When rhombohedral GaAl2Ge [R3m] is calculated with PBEsol, the K0 is 66 GPa.

When rhombohedral MgYInSiO6 [R3] is calculated with r2SCAN, the atomic volume is 10.3 A^3/atom.

We ran HSE06 on rhombohedral Nb2Ti3Ir [R-3m] (on the lattice of Zr2Ti3Ir) (remark: without LO-TO splitting) and found that its maximum zone-center phonon frequency (no LO-TO splitting) is 383 cm^-1.

When cubic Na2RuZnC6N6 [Fm-3m] is calculated with MACE-MPA-0 (machine-learned potential), the longitudinal wave velocity of the polycrystalline aggregate is 6.181 km s⁻¹, the transverse acoustic velocity vT in polycrystalline form is 2.095 km s⁻¹ and the Debye temperature derived from elastic moduli is 266.3 K.